- Al₆PAs₅ [R3]: PET-OMAD-S+D3(BJ) (machine-learned potential) θD^el 374.4 K
- iron tetraboride (FeB₄) [Pnnm]: r2SCAN θD^el 1146 K
- GaAlBAs₃ [Imm2]: MACE-MPA-0 (machine-learned potential) θD^el 336.7 K
- MoCoNi₂ [Cmcm]: PBEsol θD^el 482.7 K